Dy3Pd2In3 (No. 63) by r2SCAN+rVV10 -> photon-energy span of the hyperbolic band 0.00 eV, CIELAB chroma 6, color coordinate L* 76.8, a* -1, b* 6, smallest principal plasma frequency ħω_p 2.40 eV
orthorhombic yttrium nickelate, (11-2) surface plane by r2SCAN -> IP 5.98 eV
dehydroxylated pyrophyllite (Al2Si4O11) (No. 2) by r2SCAN+rVV10 -> phonon mean free path at 50% cumulative lattice thermal conductivity at room temperature (BTE, r2SCAN) 8.5 nm, r2SCAN-BTE orientationally averaged lattice thermal conductivity at room temperature in the isotopically pure limit 7.48 W/(m K), 4-phonon to total scattering rate ratio for heat-carrying modes (phonon BTE, r2SCAN, 300 K) 21.7 %
Hf5Ge3N (No. 193), (10-10) surface plane by r2SCAN -> surface formation energy 1.92 J/m^2
BaCu2O2 (No. 141), (100) surface plane by r2SCAN -> IP 3.42 eV
BaYCd4 (No. 191) by r2SCAN -> r2SCAN superconducting coherence length in the clean limit 612 nm, defect-free London length λ_L with the r2SCAN functional 75 nm, λ⟨ω²⟩ 49.9 meV², α²F-weighted log-average phonon energy from r2SCAN 7.9 meV
BaMg2S3 (No. 63) by r2SCAN -> high-frequency dielectric constant 4.69
Cu8As (No. 139), (310) surface plane by r2SCAN -> surface formation energy 1.28 J/m^2